According to PBEsol, w-ZnO with 4.17% Al and 2.08% compensating vacancies on the cation sublattice (unstressed, disorder represented by a single Zn45Al2O48 quasirandom cell) (remark: not checked against measurements; the gap is narrow, which makes responses unsure) has a longitudinal sound speed along c at open circuit of 6.29 km/s.